DFT results

r²SCAN+rVV10 predicts that a short-circuited Mo(110)/wurtzite Al0.67Sc0.33N(0001)/Mo(110) capacitor (8 cation planes thick, ordered alloy with zigzag chains of the rarer cation, bcc Mo strained to fit the film, abrupt single-domain model, with 1/3 N removed for each outermost cation at its top interface, polarized away from the top interface, at the interface that the polarization points away from) (remark: not checked against measurements) has a 2D density of N(film)···Mo(electrode) close contacts of 14.5 per nm², a smallest interatomic separation between film-side N and electrode-side Mo of 2.10 Å, a mean contact distance between the film's nitrogen and the electrode's molybdenum atoms of 2.33 Å, a 2D density of Al(film)···Mo(electrode) close contacts of 18.1 per nm², a smallest interatomic separation between film-side Al and electrode-side Mo of 2.62 Å and a mean contact distance between the film's aluminum and the electrode's molybdenum atoms of 2.83 Å.